orthorhombic Pd2NiCoZr2Ge3 (Amm2) by PET-OMat-S (machine-learned potential) -> formation energy from the elements -0.6 eV atom⁻¹
triclinic ordered BaSb0.75As0.25 (P1) by PET-OMat-S (machine-learned potential) -> formation energy from the elements -0.9 eV atom⁻¹